At the transition-state theory on rev-vdW-DF2//r2SCAN+rVV10 level, trimethylaluminium adsorbed on amorphous SiO2 with 4.1×10¹⁴ OH/cm² (supercell area 1.45 nm², p_gas = 10 Pa) (remark: not checked against measurements; one patch of a glass that a learned potential made; the slab has a lower form) shows a lg θ_eq for molecular adsorption at 250 °C, with no reactions considered of -5.5. At the transition-state theory on ωB97M-V//r2SCAN+rVV10 level, B2H6 adsorbed on amorphous Si3N4 surface with 4.3 NH2 nm⁻² and 4.3 NH nm⁻² (supercell area 1.16 nm², p_gas = 10 Pa) (remark: not checked against measurements; one patch of a glass that a learned potential made; the slab has a lower form) shows a lg θ_eq for molecular adsorption at 250 °C, with no reactions considered of -7.0. According to transition-state theory on rev-vdW-DF2//r2SCAN+rVV10, MoO2Cl2 adsorbed on a full inhibitor layer of phenol (bound by phenol + OH* → C6H5O* + H2O; 3.6 per nm²), less one molecule per cell, on amorphous Al2O3 with 7.2×10¹⁴ OH/cm² (supercell area 1.11 nm², p_gas = 10 Pa) (remark: not checked against measurements; one patch of a glass that a learned potential made; the slab has a lower form; with estimated vibrations) has a lg θ_eq for molecular adsorption at 400 °C, with no reactions considered of -6.2. At the transition-state theory on rev-vdW-DF2//r2SCAN+rVV10 level, tricarbonyl(trimethylenemethane)ruthenium adsorbed on a full inhibitor layer of bis(dimethylamino)dimethylsilane (bound by SiMe2(NMe2)2 → SiC6H17N2* + ½ H2; 1.9 per nm²) on clean Ru(0001) (supercell area 1.57 nm², p_gas = 10 Pa) (remark: not checked against measurements; with estimated vibrations) shows a lg θ_eq for molecular adsorption at 250 °C, with no reactions considered of -10.7. According to transition-state theory on r2SCAN+rVV10, HfCl4 adsorbed on a full inhibitor layer of trichloro(propyl)silane (bound by Si(nPr)Cl3 → SiC3H7Cl2* + Cl*; 2.0 per nm²) on clean Cu(111) (supercell area 1.48 nm², p_gas = 10 Pa) (remark: not checked against measurements; the adsorbed precursor has a lower state, perhaps behind a barrier; with estimated vibrations) has a lg θ_eq for molecular adsorption at 250 °C, with no reactions considered of -9.1. At the transition-state theory on ωB97M-V//r2SCAN+rVV10 level, (cyclopentadienyl)tris(dimethylamido)hafnium adsorbed on a full inhibitor layer of acetic acid (bound by AcOH + OH* → C2H3O2* + H2O; 6.7 per nm²), less one molecule per cell, on amorphous HfO2 with 6.7×10¹⁴ OH/cm² (supercell area 1.19 nm², p_gas = 10 Pa) (remark: not checked against measurements; a better pose may have been missed; one patch of a glass that a learned potential made; with estimated vibrations) shows a lg θ_eq for molecular adsorption at 250 °C, with no reactions considered of -7.5. At the transition-state theory on optB88-vdW//r2SCAN+rVV10 level, MoOF4 adsorbed on a full inhibitor layer of aniline (bound by aniline → C6H6N* + ½ H2; 4.5 per nm²) on bare TiN(100) (1.78 nm² cell, gas at 10 Pa) (remark: not checked against measurements; the adsorbed precursor is ionized, so this holds only at about one per cell; with estimated vibrations) shows a lg θ_eq for molecular adsorption at 400 °C, with no reactions considered of -6.1. At the transition-state theory on optB88-vdW//r2SCAN+rVV10 level, tetrakis(dimethylamido)molybdenum adsorbed on a full inhibitor layer of acetylacetone (enol) (bound by Hacac → C5H7O2* + ½ H2; 2.7 per nm²), less one molecule per cell, on clean W(110) (supercell area 1.48 nm², p_gas = 10 Pa) (remark: not checked against measurements; it binds more strongly between the inhibitors; its electronic state is in doubt; rates may be too high at low temperature; with estimated vibrations) shows a lg θ_eq for molecular adsorption at 250 °C, with no reactions considered of -3.4. According to transition-state theory on rev-vdW-DF2//r2SCAN+rVV10, MoO2Cl2 adsorbed on a full inhibitor layer of acetic acid (bound by AcOH + OH* → C2H3O2* + H2O; 3.9 per nm²) on amorphous Ta2O5 with 4.7×10¹⁴ OH/cm² (supercell area 1.27 nm², p_gas = 10 Pa) (remark: not checked against measurements; one patch of a glass that a learned potential made; the slab has a lower form; with estimated vibrations) has a lg θ_eq for molecular adsorption at 400 °C, with no reactions considered of -6.9. According to transition-state theory on rev-vdW-DF2//r2SCAN+rVV10, pyridine adsorbed on clean Mo(110) (supercell area 1.12 nm², p_gas = 10 Pa) (remark: this method missed its lab check on desorption) has a lg θ_eq for molecular adsorption at 250 °C, with no reactions considered of 0.0. At the transition-state theory on ωB97M-V//r2SCAN+rVV10 level, tricarbonyl(trimethylenemethane)ruthenium adsorbed on a full inhibitor layer of acetylacetone (enol) (bound by Hacac + OH* → C5H7O2* + H2O; 3.0 per nm²), less one molecule per cell, on hydroxylated (-111) surface of monoclinic ZrO2, with 4.5 bridging OH groups per nm² (supercell area 1.33 nm², p_gas = 10 Pa) (remark: not checked against measurements; the reference layer relaxed to a lower form; with estimated vibrations) shows a lg θ_eq for molecular adsorption at 250 °C, with no reactions considered of -7.9.